Calculated properties

crystal & symmetry & method & average volume per atom [Å³ per atom] \\
\hline
Sn₂ZrHfO₈ & C222, no. 21 & SevenNet-l3i5+D3(BJ) (machine-learned potential) & 14.2 \\
FeB-type titanium monosilicide & - & CHGNet 0.3.0 (machine-learned potential) & 14.8 \\